First-principles data

cubic Cu-Be compound CuBe [Pm3̄m, #221], γ-line for a rigid shift of 1/2[11̄1] on the (110) plane by PBEsol on r²SCAN geometries (remark: not checked against measurements) => unstable stacking fault energy γ_usf with in-plane relaxation also allowed 723 mJ/m²
reaction dmbd* → CH3C(CH)C(CH2)CH3* + H* on Ru/Si-terminated CsCl-type RuSi(110), dmbd: 2,3-dimethylbutadiene by RPBE//rev-vdW-DF2 => activation barrier relative to the adsorbed reactant 1.36 eV, Ea,app (from the gas-phase reactant) 1.46 eV
C at the Ir(111)/TiN(111) coincidence interface with N-terminated TiN, 1 solute per 1.02 nm², 16:13 surface unit cell match, twist angle 13.9°, TiN strain 0.8% and 0.8% by DFT-r2SCAN (remark: not checked against measurements; an idealized interface, with no sites tried inside the TiN) => free-surface segregation energy from an interstitial site in bulk Ir (negative if bound), solute on the TiN fracture surface -1.65 eV
bare Ru(0001), reaction Ru(EtCp)2 → C14H17Ru* + H* (by C-H scission; Ru(EtCp)2 = bis(ethylcyclopentadienyl)ruthenium) at a full inhibitor layer of pentanenitrile (bound by BuCN → C5H8N* + ½ H2; 2.5 per nm²), less one molecule per cell,, 1.57 nm² cell, gas at 10 Pa by transition-state theory on rev-vdW-DF2//r²SCAN+rVV10 (remark: not checked against measurements; assumes that the H is carried off; with estimated vibrations) => log10(net TOF / s⁻¹) at 150 °C, without competing reactions 0.0, log10(net TOF / s⁻¹) at 250 °C, without competing reactions -0.3, log10(net TOF / s⁻¹) at 350 °C, without competing reactions -0.5